Calculated properties

A (001)-oriented surface of La6SiSe2S3 (space group C2/m) (top layer a half-occupied layer of S, then La and Se) was studied in r2SCAN+rVV10, where its tensile surface stress averaged over directions equals 0.3 N/m.
Within DFT (r2SCAN), the (001) surface of LaRu2RhB2 (space group Cmmm) (ending in half a plane of LaB2 over Ru2Rh) is found to have a tensile surface stress averaged over directions of -0.3 N/m.
A (0001)-oriented surface of Mg2Pd3Cu (space group P-3m1) (top layer a half-occupied layer of Pd, then Mg) was studied in DFT (r2SCAN), where its tensile surface stress averaged over directions equals 1.4 N/m.
Within DFT (r2SCAN), the (110) surface of TbMgSn (space group I4/mmm) (ending in half a plane of Mg over TbSn) is found to have a tensile surface stress averaged over directions of 0.6 N/m.
Within DFT (r2SCAN), a (101)-oriented surface of KNaEuNbO5 (space group P4/nmm) (top layer a half-occupied layer of Na, then 2 O) is found to have a tensile surface stress averaged over directions of 0.2 N/m.
Within DFT (r2SCAN), a (103)-oriented surface of BiOSe (space group I4/mmm) (top layer a half-occupied layer of Bi, then OSe) is found to have a tensile surface stress averaged over directions of 1.6 N/m.
A (100)-oriented surface of Ti4NiPd (space group P4/mmm) (top layer a half-occupied layer of Ti2Pd, then Ti2Ni) was studied in DFT (r2SCAN), where its tensile surface stress averaged over directions equals 2.5 N/m.
A (010)-oriented surface of K2SnBi (space group Pbcm) (top layer K, then Bi) was studied in r2SCAN+rVV10, where its tensile surface stress averaged over directions equals 0.2 N/m.
A (10-14)-oriented surface of SiB6 (space group R-3m) (top layer B, then 2 B) was studied in DFT (r2SCAN), where its tensile surface stress averaged over directions equals -3.9 N/m.
A (001)-oriented surface of NdMn2Si2 (space group I4/mmm) (top layer a half-occupied layer of Nd, then Si) was studied in DFT (r2SCAN), where its tensile surface stress averaged over directions equals 1.2 N/m.
The (110) surface of Ni5Pt (space group C2/m) (ending in half a plane of Ni over Ni, Ni and Pt) was studied in DFT (r2SCAN), where its tensile surface stress averaged over directions equals 1.1 N/m.
Within DFT (r2SCAN), the (0001) surface of SmPdP (space group P63/mmc) (ending in half a plane of Sm over PdP) is found to have a tensile surface stress averaged over directions of -0.1 N/m.
A (110)-oriented surface of Ca4YS5 (space group I4/mmm) (top layer Ca4YS5, then Ca4YS5) was studied in DFT (r2SCAN), where its tensile surface stress averaged over directions equals 1.2 N/m.
A (111)-oriented surface of Heusler Co2MnGa (space group Fm-3m) (top layer a half-occupied layer of Mn, then Co) was studied in DFT (r2SCAN), where its tensile surface stress averaged over directions equals -0.2 N/m.
A (001)-oriented surface of Bi4MgO8 (space group P-1) (top layer a half-occupied layer of Bi, then Bi and O) was studied in DFT (r2SCAN), where its tensile surface stress averaged over directions equals 0.5 N/m.
A (001)-oriented surface of NdPd2O4 (space group I4_1/a) (top layer a half-occupied layer of Pd, then 2 O) was studied in DFT (r2SCAN), where its tensile surface stress averaged over directions equals -0.7 N/m.